Simulation summary

r2SCAN run on TiTa₂GeCN (No. 186) finished: ΔEf = -0.9 eV/atom
HSE06+D3 run on cubic boron nitride finished: ΔEf = -1.4 eV/atom [experimental value: formation enthalpy = -1.379 eV/atom (cubic (c-BN), 298 K)]